| Crystal | Symmetry | System | Method | Remark | Result |
|---|---|---|---|---|---|
| α-quartz silicon dioxide | No. 154 | Mg replacing Si, charge -1, spin 1/2, about C1 symmetry, nucleus: Si with 4 O at 1.60 to 1.62 Å, 3.5 Å from the atom with the most spin | DD-PBE0 on HSE06 geometries | HSE06, which gave the structure, may spread the hole too far; the isotropic part lacks core polarization | isotropic hyperfine constant a(²⁹Si) 1.82 MHz; anisotropic ²⁹Si hyperfine constant b (A∥ = a + 2b) -0.39 MHz |
| low-density non-crystalline InGaZnO4 (mass density 5.53 g/cm³) | - | Ga atom (bonded to 5 O; 2.44 Å from the defect) at interstitial H (charge +1; as a hydroxyl; nearest metals Zn at 2.4 Å, Zn at 2.4 Å, Zn at 2.4 Å, Ga at 2.4 Å and In at 2.7 Å) | LAK on r²SCAN geometries | such values missed their lab check; a learned potential made the glass | nuclear quadrupole coupling constant C_Q of ⁷¹Ga 18.9 MHz |
| the gas-phase dissociative ionization e⁻ + CHBr3 → CBr3 + H⁺ + 2 e⁻ | - | - | B2GP-PLYP-D3(BJ)//ωB97X-D3(BJ) | this method's mean absolute error is over its lab check's limit | thermochemical reaction threshold ΔE(0 K) 17.46 eV |
| decomposition of surface-bound CH2NH2 to surface-bound CH2 and NH2 on silicon-terminated C54-TiSi2(111) | - | - | rev-vdW-DF2 | this method missed its lab check | activation energy from the adsorbed reactant 1.18 eV |